Within GGA-PBEsol, a perovskite (SrTiO3)_4 cell with Al occupying 1 and Nb occupying 1 of the Ti positions (lowest arrangement found, stress-free, space group P4/m, pseudocubic axes a ≤ b ≤ c, single domain at 0 K and fixed strain) (remark: the same calculation in r2SCAN+rVV10 missed its lab check; omits the quantum motion that keeps real SrTiO3 non-polar) is found to have a secant permittivity along c between ±1 MV/cm of 107, a Pc(Ec = 1 MV/cm) − Pc(0) for a field along c of 9.41 μC cm⁻² and a Wst (1 MV/cm, E ∥ c) of 3.54 J/cm³.

Within rev-vdW-DF2 with spin-orbit coupling, a 3-layer stack of InSe in AbbA BaaB AbbA stacking (sites lettered from the bottom, anions in capitals) (remark: not checked against measurements) is found to have a difference in mean electrostatic potential at the atomic sites (layer 2 minus layer 1, counted from the bottom) of 16.6 mV and a difference in mean electrostatic potential at the atomic sites (layer 3 minus layer 2, counted from the bottom) of -16.6 mV.

the gas-phase reaction GeMe(NMe2)3 → GeMe(NMe2)2 + NMe2 was studied in r2SCAN-D4//PBE0-D3(BJ) (remark: not checked against measurements), where its ΔH_diss(298 K) of the bond equals 269.5 kJ/mol.

Within PBE0-D3(BJ)/SMD//B3LYP-D4, Ga-O bond cleavage by HCl in aqueous solution in Ga(OH)2(H2O)-OSn(OH)3 (a cluster model for In, Ga, Zn or Sn oxides such as IGZO or ITO) (3 further explicit waters, etchant at 1 mol/L, its parts already together, a path on which the metal first binds the new group) (remark: this method missed its lab check; includes the metal's uptake of water; the metal may hold too few waters; forms with a further bridge, which can be much lower, were left out) is found to have a ΔG of the reactant complex vs. separated reactants (25 °C) of -77.8 kJ/mol, a relative Gibbs energy of TS1 (Ga-Cl bond forming and H transfer, 25 °C, separated reactants taken as zero) of -70.6 kJ/mol, a ΔG of the intermediate vs. separated reactants (bond intact, new ligand other than H2O on the metal, 25 °C) of -92.7 kJ/mol and a G(product complex) − G(separated reactants) at 25 °C of -89.7 kJ/mol.

Within B2GP-PLYP-D3(BJ)//ωB97X-D3(BJ), gaseous Ti(SMe)4 (name: tetrakis(methanethiolato)titanium) (remark: not checked against measurements) is found to have a VIE of 8.60 eV, an IE_ad (rearranged cation structure) of 7.94 eV, a vertical electron affinity EA_v of 1.06 eV, an adiabatic EA of 1.65 eV and a vertical electron detachment energy of the anion of 1.95 eV.

An O vacancy holding two H (charge +1; as two H on metals; the missing O was bonded to 2 In, 1 Ga and 1 Zn; nearest metals Ga at 2.1 Å, In at 2.2 Å, Zn at 2.3 Å, In at 2.5 Å and Zn at 3.2 Å) in amorphous InGaZnO4 was studied in r²SCAN (remark: not checked against measurements; a learned potential made the glass; the structure isn't a minimum in HSE06; this form is never the stable one in HSE06), where its standard deviation of the full EPR spectrum due to In, Ga and H hyperfine splittings equals 15.8 mT, its RMS field spread σB of the whole In, Ga and H EPR hyperfine pattern about its center of gravity (largest single-nucleus contribution excluded) equals 8.7 mT and its participation ratio (PR) of the spin density as a fraction of a roughly 170-atom cell equals 0.042.

Within r²SCAN, diffusion of the B_Si-V_Si complex in elemental silicon-I (path: the lowest for long-range travel, charge 0) (remark: a rival form or path lies close; this method missed its lab check) is found to have a lowest principal value of the migration dipole tensor, P_saddle − ⟨P_ground⟩ with the ground state averaged over its orientations (positive when it dilates the lattice) of -16.1 eV, a middle eigenvalue of ΔP = P_saddle − ⟨P_ground state⟩, with ⟨ ⟩ the average over orientations (positive for lattice expansion) of -6.3 eV and a ΔP_max, largest principal elastic dipole of the transition state after subtracting the orientation-averaged ground-state dipole (positive for dilatation of the crystal) of 5.7 eV.

Within r2SCAN+rVV10, a free-standing (101) film of 5 cation layers cut from tetragonal (P42/nmc) ZrO2 (indexed on a 3.6 × 3.6 × 5.2 Å cell, with 2 × (O replaced by 2 F) on each face per 45 Å² cell) (remark: not checked against measurements) is found to have a bond length averaged over cation layer 1 as counted from each of the two surfaces of 2.084 Å, a bond length averaged over cation layer 2 as counted from each of the two surfaces of 2.143 Å and a bond length averaged over cation layer 3 as counted from each of the two surfaces of 2.148 Å.

P substituting for O in sapphire (aluminum(III) oxide) (charge 0, spin 1/2, about C2 symmetry, nucleus: O with 4 Al at 1.87 to 1.98 Å, 2.76 Å from the atom with the most spin, mean of 2 alike) was studied in r2SCAN on HSE06 geometries, where its ¹⁷O quadrupolar coupling constant CQ equals 1.98 MHz and its net unpaired spin inside the atomic Voronoi polyhedron equals 0.067 electrons.

Within HSE06 ΔSCF on r2SCAN+rVV10 geometries, a surface Ti atom (bonded to 5 O, and to O of the adsorbate; 0.7 Å below the adsorbate-free surface's top heavy atom) beside the adsorbed product of the step MoO2Cl2 → MoO2Cl* + Cl* on clean anatase TiO2(101) (coverage 0.86 per nm²) (remark: its lab check passed, but had no case like this; its calibration, in a metal, may not carry over; the product may have lower forms; less sure for a transition metal in a compound) is found to have a Ti 2p3/2 binding energy (referenced to the vacuum level of the adsorbate-free surface, calibrated to one measured line) of 463.64 eV.

Within RPBE//r2SCAN+rVV10, initially bare α-quartz SiO2(0001), closed by siloxane bridges, after replacing 2.8 O per nm² by 2 Cl each (1.44 nm² cell) (remark: a rebuilt layer, which a real surface needn't reach) is found to have a change in vacuum level on surface modification, aligned to the potential in the slab interior of 0.08 eV.

the gas-phase reaction VCl → V + Cl was studied in a collision-limit estimate on ωB97M-V//PBE0-D3(BJ) (remark: not checked against measurements; a ground state's spin is unsure), where its log10 of an upper bound on the high-pressure rate constant in s⁻¹ at 200 °C equals -31.4, its log10 of an upper bound on the high-pressure rate constant in s⁻¹ at 300 °C equals -23.4 and its log10 of an upper bound on the high-pressure rate constant in s⁻¹ at 400 °C equals -17.7.

Al substituting for In in bixbyite diindium trioxide in Ia-3, #206 (in its lowest form at each charge) was studied in HSE (remark: not checked against measurements), where its hydrostatic strain-induced shift in formation energy for charge state q = 0 at ΔV/V = -1.5% equals -194 meV, its hydrostatic strain-induced shift in formation energy for charge state q = 0 at ΔV/V = +1.5% equals 183 meV, its change in defect formation energy at -2% biaxial strain in the (001) plane, most favorable orientation, charge state 0 equals -260 meV, its change in defect formation energy at +2% biaxial strain in the (001) plane, most favorable orientation, charge state 0 equals 252 meV, its ΔE_form (-1% strain, uniaxial stress ∥ [110], q = 0, most stable orientation) equals -55 meV and its ΔE_form (+1% strain, uniaxial stress ∥ [110], q = 0, most stable orientation) equals 32 meV.

Within scalar-relativistic PBE0, an isolated pair of neutral W and Au atoms (lowest electronic state found, relative to the separate atoms) (remark: not checked against measurements) is found to have a pair potential V(r) at r = 0.45 Å of 7689.0 eV, a pair potential V(r) at r = 0.5 Å of 5387.4 eV, a pair potential V(r) at r = 0.6 Å of 2739.2 eV, a pair potential V(r) at r = 0.7 Å of 1507.3 eV, a pair potential V(r) at r = 0.8 Å of 865.8 eV and a pair potential V(r) at r = 0.9 Å of 512.7 eV.

Cu(111) with adsorbed OsO4 and no other surface species or termination layer (coverage 1.14 per nm², intact) was studied in r2SCAN+rVV10 (remark: this method missed its lab check), where its ΔE_ads (negative means binding) equals -1.51 eV.

a single Ir adatom on a pseudomorphic two-layer Pt film on Ir(111) was studied in transition-state theory on r2SCAN+rVV10 (remark: not checked against measurements; functionals disagree on its spin; the added element's arrangement is assumed), where its single-path hopping rate in the most favourable direction at 25 °C equals 1.1e+09 s⁻¹, its single-path hopping rate in the most favourable direction at 100 °C equals 4.6e+09 s⁻¹, its single-path hopping rate in the most favourable direction at 250 °C equals 2.4e+10 s⁻¹ and its single-path hopping rate in the most favourable direction at 400 °C equals 5.9e+10 s⁻¹.